Relaxed structures from a DFT study of B on Al's site in InAl3As4 (P-43m)

They can include metastable forms and reference structures, such as a clean host or a free molecule. Learned potentials proposed many of the starting structures, and made any amorphous part.

A periodic cell (Al17As24BIn6), relaxed in r2SCAN with forces of up to 0.21 eV/Å left:
48
Lattice="-5.7807 -5.7807 5.7807 -5.7807 5.7807 5.7807 -5.7807 0 -11.5614" pbc="T T T"
Al -8.588 0.066 -8.678
As -7.094 1.672 -7.432
As -10.012 -1.465 -7.311
In -5.779 0.049 -5.83
Al -8.587 2.907 -5.81
In -11.544 -5.731 -5.72
Al -8.738 -2.876 -5.727
In -11.537 -0.066 -5.719
As -7.274 -1.481 -4.31
As -10.02 1.514 -4.303
As -13.054 4.268 -4.276
As -10.24 -4.107 -4.109
As -12.855 -1.67 -4.096
B -11.552 -2.89 -2.874
Al -14.365 -0.07 -2.853
Al -8.739 -0.068 -2.906
Al -2.886 0 -2.879
Al -11.555 2.88 -2.878
Al -5.805 2.881 -2.851
As -10.238 -1.668 -1.659
As -7.275 -4.277 -1.502
As -15.829 -1.484 -1.453
As -4.267 -1.528 -1.504
As -7.326 1.444 -1.501
As -13.086 1.511 -1.45
As -10.047 4.263 -1.487
Al -8.738 -2.911 -0.053
In -11.56 -0.065 -0.039
In -5.774 -0.017 0.005
Al -8.665 2.862 0.018
As -10.073 -4.272 1.522
As -13.088 -1.462 1.547
As -7.305 -1.54 1.469
As -10.056 1.446 1.492
As -4.275 1.505 1.517
As -7.282 4.256 1.527
Al -5.742 -2.899 2.869
Al -8.663 -0.042 2.904
Al -14.522 0.064 2.911
Al -11.558 2.881 2.861
Al -5.772 2.88 2.942
As -7.258 -4.271 4.279
As -10.024 -1.544 4.334
As -7.27 1.444 4.319
In -11.554 -0.017 5.791
Al -8.662 2.863 5.789
Al -8.586 -2.907 5.859
As -10.001 1.44 7.302

A periodic cell (Al17As24BIn6, charge +2), relaxed in r2SCAN with forces of up to 0.11 eV/Å left:
48
Lattice="-5.7807 -5.7807 5.7807 -5.7807 5.7807 5.7807 -5.7807 0 -11.5614" pbc="T T T"
As -7.297 -1.506 -9.986
Al -8.662 0.078 -8.672
As -7.205 1.664 -7.405
In -5.743 0.09 -5.869
Al -8.66 2.902 -5.793
Al -8.708 -2.776 -5.743
In -11.577 -0.072 -5.735
As -7.204 -1.457 -4.349
As -10.068 1.502 -4.314
As -12.996 -1.62 -4.139
As -10.158 -3.824 -3.838
Al -8.696 -0.047 -3.01
B -11.865 -2.865 -2.883
Al -14.431 -0.025 -2.874
Al -2.881 0.003 -2.896
Al -11.526 2.894 -2.875
Al -5.801 2.863 -2.854
As -10.138 -1.933 -1.957
As -7.2 -4.278 -1.502
As -15.827 -1.486 -1.474
As -4.24 -1.51 -1.508
As -7.338 1.432 -1.528
As -13.107 1.53 -1.494
As -10.037 4.27 -1.491
Al -8.693 -2.977 -0.051
In -5.787 -0.022 -0.023
Al -8.628 2.886 -0.012
In -11.704 0.105 0.133
As -7.316 -1.531 1.442
As -10.063 -4.264 1.514
As -9.985 1.472 1.488
As -4.31 1.502 1.503
As -7.274 4.274 1.517
As -13.123 -1.503 1.55
Al -5.757 -2.88 2.841
Al -8.653 -0.059 2.904
Al -11.52 2.908 2.858
Al -5.809 2.867 2.918
Al -14.483 0.07 2.992
As -4.268 -1.465 4.243
As -7.283 -4.205 4.276
As -10.046 -1.539 4.302
As -7.288 1.45 4.31
In -5.945 5.684 5.687
Al -8.673 -2.896 5.843
In -11.518 -0.024 5.801
Al -8.659 2.871 5.779
As -10.018 1.481 7.296

A periodic cell (Al17As24BIn6, charge -2), relaxed in r2SCAN with forces of up to 0.21 eV/Å left:
48
Lattice="-5.7807 -5.7807 5.7807 -5.7807 5.7807 5.7807 -5.7807 0 -11.5614" pbc="T T T"
Al -8.584 0.087 -8.684
As -7.036 1.631 -7.415
As -10.023 -1.411 -7.287
Al -8.581 2.89 -5.857
In -5.824 0.004 -5.784
In -11.546 -5.707 -5.735
Al -8.762 -2.905 -5.734
As -7.317 -1.546 -4.264
As -10.018 1.492 -4.34
As -13.052 4.277 -4.279
As -13.001 -1.576 -4.161
As -10.146 -4.211 -4.076
Al -8.764 -0.065 -2.89
Al -2.872 0.016 -2.867
Al -11.536 2.852 -2.886
Al -5.816 2.863 -2.909
B -11.004 -3.438 -2.366
As -10.146 -1.731 -1.577
As -7.268 -4.289 -1.491
As -15.833 -1.453 -1.489
As -4.286 -1.497 -1.514
As -13.128 1.511 -1.496
As -7.326 1.459 -1.525
As -10.061 4.254 -1.48
In -11.567 -0.057 -0.11
Al -8.714 -2.949 -0.022
In -5.779 0.013 0.018
Al -8.682 2.859 0.002
As -10.072 -4.305 1.522
As -13.074 -1.496 1.502
As -7.309 -1.501 1.494
As -10.091 1.461 1.469
As -4.254 1.545 1.491
As -7.286 4.272 1.514
Al -5.764 -2.822 2.905
Al -14.485 0.025 2.93
Al -8.682 0.004 2.884
Al -11.576 2.865 2.875
Al -5.76 2.916 2.913
As -7.282 -4.224 4.292
As -10.074 -1.508 4.256
As -7.298 1.524 4.264
Al -8.636 -2.764 5.818
In -11.547 -0.007 5.79
In -5.88 -0.037 5.824
Al -8.678 2.913 5.775
As -10.075 1.544 7.284
Al -8.662 -0.012 8.587

A periodic cell (Al35As48BIn12), relaxed in r2SCAN:
96
Lattice="5.7807 11.5614 5.7807 5.7807 5.7807 -11.5614 -5.7807 11.5614 -5.7807" pbc="T T T"
As 1.33 19.012 -15.675
Al 0.005 14.45 -14.452
Al 2.824 17.398 -14.431
As 1.501 15.834 -13.057
As 4.22 24.591 -13.084
In 0.013 11.576 -11.556
Al 2.897 14.448 -11.553
Al -2.875 14.465 -11.566
In 0.001 17.403 -11.611
Al 2.825 20.225 -11.615
In 5.771 23.136 -11.564
In 5.782 5.848 -11.509
Al 2.963 8.668 -11.505
In 5.777 11.528 -11.513
As 4.279 15.848 -10.06
As -1.476 15.862 -10.084
As 4.252 21.607 -10.095
As 1.549 13.036 -10.03
As 1.509 18.853 -10.048
As 4.466 9.911 -9.898
Al 2.971 5.841 -8.691
Al 0.008 8.683 -8.666
B 5.785 8.68 -8.671
Al 8.599 11.503 -8.692
Al -2.899 11.558 -8.654
Al 0.006 14.447 -8.66
Al 5.785 14.466 -8.671
Al 2.895 17.345 -8.666
Al 0.008 20.243 -8.669
Al 5.789 20.244 -8.671
Al 2.899 23.113 -8.682
Al 2.962 11.505 -8.649
As 4.458 7.457 -7.447
As 7.101 9.91 -7.441
As 1.503 10.072 -7.276
As -1.556 13.094 -7.255
As 4.275 13.09 -7.289
As 1.503 15.847 -7.276
As 7.291 15.847 -7.284
As 4.272 18.871 -7.286
As 1.51 21.627 -7.281
As 4.274 24.628 -7.296
As 7.32 21.615 -7.248
In 0.022 5.797 -5.796
Al -2.897 8.686 -5.769
Al 2.962 8.7 -5.837
In 5.786 11.531 -5.835
In -0.012 11.582 -5.775
Al 8.672 14.447 -5.785
Al 2.897 14.466 -5.772
In -0.001 17.368 -5.777
In 5.791 17.367 -5.784
Al 2.889 20.244 -5.765
Al -2.959 14.48 -5.724
As 1.549 7.315 -4.319
As -1.541 10.099 -4.261
As 4.29 10.071 -4.276
As 7.292 13.043 -4.301
As 1.509 13.082 -4.272
As -1.504 15.847 -4.281
As 10.067 15.833 -4.286
As 4.291 15.855 -4.277
As 7.301 18.864 -4.268
As 4.281 21.632 -4.269
As 1.506 18.866 -4.25
Al 0.01 2.903 -2.896
Al -2.88 5.776 -2.88
Al 2.901 5.79 -2.906
Al 0.009 8.687 -2.901
Al 2.904 11.578 -2.895
Al -0.001 14.464 -2.892
Al 5.817 14.47 -2.907
Al 2.899 17.349 -2.882
Al -0.03 20.233 -2.869
As 1.505 4.297 -1.513
As -1.49 7.277 -1.493
As 4.271 7.304 -1.515
As 1.51 10.076 -1.511
As -1.514 13.084 -1.513
As 4.293 13.095 -1.518
As 1.503 15.847 -1.505
As 7.341 15.881 -1.525
As 4.274 18.871 -1.503
As 1.476 21.642 -1.469
Al 2.89 8.682 -0.004
In -0.001 11.582 -0.004
In 5.787 11.581 0.002
Al 2.904 14.469 -0.005
As 1.506 7.303 1.505
As 4.275 10.068 1.501
As 1.518 13.085 1.502
As 7.304 13.081 1.508
As 4.294 15.855 1.496
As 1.513 18.844 1.513
Al 2.892 11.569 2.89
As 4.28 13.082 4.263

A periodic cell (Al17As24BIn6), relaxed in HSE06 with forces of up to 0.11 eV/Å left:
48
Lattice="-5.7807 -5.7807 5.7807 -5.7807 5.7807 5.7807 -5.7807 0 -11.5614" pbc="T T T"
Al -8.588 0.066 -8.678
As -7.094 1.672 -7.432
As -10.012 -1.465 -7.311
In -5.779 0.049 -5.83
Al -8.587 2.907 -5.81
In -11.544 -5.731 -5.72
Al -8.738 -2.876 -5.727
In -11.537 -0.066 -5.719
As -7.274 -1.481 -4.31
As -10.02 1.514 -4.303
As -13.054 4.268 -4.276
As -10.24 -4.107 -4.109
As -12.855 -1.67 -4.096
B -11.552 -2.89 -2.874
Al -14.365 -0.07 -2.853
Al -8.739 -0.068 -2.906
Al -2.886 0 -2.879
Al -11.555 2.88 -2.878
Al -5.805 2.881 -2.851
As -10.238 -1.668 -1.659
As -7.275 -4.277 -1.502
As -15.829 -1.484 -1.453
As -4.267 -1.528 -1.504
As -7.326 1.444 -1.501
As -13.086 1.511 -1.45
As -10.047 4.263 -1.487
Al -8.738 -2.911 -0.053
In -11.56 -0.065 -0.039
In -5.774 -0.017 0.005
Al -8.665 2.862 0.018
As -10.073 -4.272 1.522
As -13.088 -1.462 1.547
As -7.305 -1.54 1.469
As -10.056 1.446 1.492
As -4.275 1.505 1.517
As -7.282 4.256 1.527
Al -5.742 -2.899 2.869
Al -8.663 -0.042 2.904
Al -14.522 0.064 2.911
Al -11.558 2.881 2.861
Al -5.772 2.88 2.942
As -7.258 -4.271 4.279
As -10.024 -1.544 4.334
As -7.27 1.444 4.319
In -11.554 -0.017 5.791
Al -8.662 2.863 5.789
Al -8.586 -2.907 5.859
As -10.001 1.44 7.302

A periodic cell (Al17As24BIn6, charge +2), relaxed in HSE06:
48
Lattice="-5.7807 -5.7807 5.7807 -5.7807 5.7807 5.7807 -5.7807 0 -11.5614" pbc="T T T"
As -7.308 -1.511 -9.986
Al -8.665 0.085 -8.667
As -7.198 1.663 -7.407
In -5.743 0.104 -5.874
Al -8.654 2.899 -5.798
Al -8.71 -2.757 -5.739
In -11.58 -0.066 -5.727
As -7.187 -1.445 -4.357
As -10.063 1.502 -4.316
As -12.983 -1.619 -4.142
As -10.111 -3.769 -3.78
Al -8.691 -0.054 -3.018
B -11.86 -2.866 -2.884
Al -14.422 -0.025 -2.881
Al -2.891 0.005 -2.907
Al -11.52 2.895 -2.879
Al -5.799 2.866 -2.846
As -10.096 -1.985 -2.001
As -7.185 -4.289 -1.49
As -15.819 -1.5 -1.494
As -4.245 -1.504 -1.503
As -7.342 1.426 -1.532
As -13.114 1.546 -1.494
As -10.047 4.275 -1.483
Al -8.683 -2.986 -0.052
In -5.792 -0.022 -0.029
Al -8.632 2.884 -0.018
In -11.764 0.183 0.204
As -7.313 -1.53 1.437
As -10.071 -4.259 1.509
As -9.978 1.48 1.506
As -4.317 1.489 1.491
As -7.275 4.268 1.514
As -13.129 -1.501 1.561
Al -5.754 -2.875 2.838
Al -8.649 -0.066 2.911
Al -11.517 2.913 2.864
Al -5.804 2.856 2.908
Al -14.483 0.071 3.009
As -7.29 -4.203 4.261
As -10.043 -1.541 4.31
As -4.276 -1.455 4.251
As -7.282 1.446 4.313
In -6.01 5.608 5.605
In -11.514 -0.035 5.809
Al -8.668 2.863 5.779
Al -8.667 -2.898 5.851
As -10.024 1.473 7.296

A periodic cell (Al17As24BIn6, charge -2), relaxed in HSE06 with forces of up to 0.14 eV/Å left:
48
Lattice="-5.7807 -5.7807 5.7807 -5.7807 5.7807 5.7807 -5.7807 0 -11.5614" pbc="T T T"
Al -8.589 0.085 -8.683
As -7.033 1.623 -7.42
As -10.026 -1.412 -7.272
Al -8.575 2.884 -5.86
In -5.818 0.018 -5.786
In -11.548 -5.706 -5.736
Al -8.756 -2.904 -5.724
As -10.03 1.485 -4.358
As -7.303 -1.531 -4.267
As -13.042 4.278 -4.273
As -12.984 -1.58 -4.153
As -10.158 -4.212 -4.081
Al -8.772 -0.065 -2.896
Al -2.854 0.014 -2.863
Al -11.541 2.835 -2.884
Al -5.83 2.866 -2.923
B -10.994 -3.451 -2.356
As -10.157 -1.729 -1.58
As -7.255 -4.298 -1.483
As -4.283 -1.494 -1.514
As -15.818 -1.442 -1.483
As -7.316 1.443 -1.525
As -13.14 1.496 -1.495
As -10.077 4.258 -1.482
In -11.569 -0.056 -0.112
Al -8.725 -2.96 -0.028
In -5.778 0.005 0.028
Al -8.685 2.853 -0.013
As -10.071 -4.314 1.535
As -13.083 -1.48 1.494
As -7.328 -1.502 1.49
As -10.087 1.455 1.466
As -4.25 1.554 1.484
As -7.284 4.264 1.5
Al -5.774 -2.807 2.906
Al -14.493 0.035 2.935
Al -8.683 0.005 2.897
Al -11.573 2.862 2.875
Al -5.751 2.929 2.914
As -10.088 -1.52 4.249
As -7.284 -4.208 4.306
As -7.284 1.531 4.266
Al -8.631 -2.737 5.826
In -11.535 -0.012 5.796
In -5.888 -0.046 5.826
Al -8.672 2.915 5.778
As -10.083 1.556 7.289
Al -8.659 -0.016 8.564

A periodic cell (Al17As24BIn6), relaxed in DD-RSH-CAM with forces of up to 0.11 eV/Å left:
48
Lattice="-5.7807 -5.7807 5.7807 -5.7807 5.7807 5.7807 -5.7807 0 -11.5614" pbc="T T T"
Al -8.588 0.066 -8.678
As -7.094 1.672 -7.432
As -10.012 -1.465 -7.311
In -5.779 0.049 -5.83
Al -8.587 2.907 -5.81
In -11.544 -5.731 -5.72
Al -8.738 -2.876 -5.727
In -11.537 -0.066 -5.719
As -7.274 -1.481 -4.31
As -10.02 1.514 -4.303
As -13.054 4.268 -4.276
As -10.24 -4.107 -4.109
As -12.855 -1.67 -4.096
B -11.552 -2.89 -2.874
Al -14.365 -0.07 -2.853
Al -8.739 -0.068 -2.906
Al -2.886 0 -2.879
Al -11.555 2.88 -2.878
Al -5.805 2.881 -2.851
As -10.238 -1.668 -1.659
As -7.275 -4.277 -1.502
As -15.829 -1.484 -1.453
As -4.267 -1.528 -1.504
As -7.326 1.444 -1.501
As -13.086 1.511 -1.45
As -10.047 4.263 -1.487
Al -8.738 -2.911 -0.053
In -11.56 -0.065 -0.039
In -5.774 -0.017 0.005
Al -8.665 2.862 0.018
As -10.073 -4.272 1.522
As -13.088 -1.462 1.547
As -7.305 -1.54 1.469
As -10.056 1.446 1.492
As -4.275 1.505 1.517
As -7.282 4.256 1.527
Al -5.742 -2.899 2.869
Al -8.663 -0.042 2.904
Al -14.522 0.064 2.911
Al -11.558 2.881 2.861
Al -5.772 2.88 2.942
As -7.258 -4.271 4.279
As -10.024 -1.544 4.334
As -7.27 1.444 4.319
In -11.554 -0.017 5.791
Al -8.662 2.863 5.789
Al -8.586 -2.907 5.859
As -10.001 1.44 7.302

A periodic cell (Al17As24BIn6, charge +2), relaxed in DD-RSH-CAM:
48
Lattice="-5.7807 -5.7807 5.7807 -5.7807 5.7807 5.7807 -5.7807 0 -11.5614" pbc="T T T"
As -7.305 -1.51 -9.983
Al -8.663 0.083 -8.666
As -7.205 1.663 -7.405
In -5.745 0.1 -5.872
Al -8.654 2.9 -5.794
Al -8.712 -2.769 -5.739
In -11.58 -0.068 -5.729
As -7.195 -1.452 -4.352
As -10.064 1.505 -4.313
As -12.992 -1.619 -4.141
As -10.126 -3.777 -3.789
Al -8.698 -0.055 -3.014
B -11.873 -2.865 -2.884
Al -14.424 -0.022 -2.881
Al -2.885 0.008 -2.901
Al -11.523 2.894 -2.876
Al -5.804 2.866 -2.846
As -10.11 -1.977 -1.994
As -7.194 -4.282 -1.496
As -15.815 -1.496 -1.489
As -4.242 -1.509 -1.509
As -7.347 1.426 -1.535
As -13.112 1.541 -1.494
As -10.041 4.269 -1.486
Al -8.692 -2.981 -0.052
In -5.79 -0.021 -0.028
Al -8.629 2.883 -0.016
In -11.728 0.141 0.164
As -7.318 -1.532 1.437
As -10.069 -4.258 1.516
As -9.977 1.475 1.5
As -4.313 1.495 1.498
As -7.277 4.268 1.518
As -13.127 -1.5 1.56
Al -5.756 -2.874 2.836
Al -8.649 -0.064 2.909
Al -11.517 2.908 2.859
Al -5.803 2.863 2.913
Al -14.487 0.071 3
As -4.272 -1.462 4.246
As -7.287 -4.198 4.266
As -10.043 -1.542 4.304
As -7.284 1.449 4.309
In -5.975 5.644 5.642
Al -8.669 -2.896 5.849
In -11.517 -0.031 5.806
Al -8.662 2.868 5.779
As -10.02 1.48 7.296

A periodic cell (Al17As24BIn6, charge -2), relaxed in DD-RSH-CAM:
48
Lattice="-5.7807 -5.7807 5.7807 -5.7807 5.7807 5.7807 -5.7807 0 -11.5614" pbc="T T T"
Al -8.591 0.085 -8.685
As -7.04 1.627 -7.426
As -10.023 -1.414 -7.273
Al -8.577 2.883 -5.861
In -5.818 0.019 -5.787
In -11.552 -5.71 -5.738
Al -8.757 -2.905 -5.725
As -10.026 1.485 -4.356
As -7.307 -1.532 -4.267
As -13.045 4.274 -4.268
As -10.158 -4.211 -4.082
As -12.98 -1.59 -4.141
Al -8.772 -0.064 -2.895
Al -2.852 0.014 -2.861
Al -11.54 2.832 -2.884
Al -5.83 2.866 -2.922
B -10.998 -3.448 -2.36
As -10.156 -1.729 -1.582
As -7.26 -4.295 -1.486
As -4.28 -1.497 -1.518
As -15.814 -1.443 -1.487
As -7.319 1.445 -1.529
As -13.143 1.499 -1.499
As -10.073 4.255 -1.485
In -11.57 -0.053 -0.11
Al -8.724 -2.957 -0.026
In -5.777 0.004 0.029
Al -8.685 2.852 -0.013
As -10.067 -4.312 1.538
As -13.087 -1.485 1.496
As -7.331 -1.503 1.494
As -10.084 1.458 1.469
As -4.247 1.56 1.487
As -7.288 4.261 1.503
Al -5.773 -2.805 2.906
Al -14.492 0.034 2.933
Al -8.683 0.005 2.899
Al -11.574 2.863 2.873
Al -5.751 2.93 2.914
As -10.083 -1.524 4.247
As -7.286 -4.202 4.304
As -7.285 1.534 4.264
Al -8.628 -2.735 5.829
In -11.534 -0.013 5.796
In -5.889 -0.049 5.828
Al -8.672 2.916 5.778
As -10.079 1.56 7.292
Al -8.657 -0.018 8.563
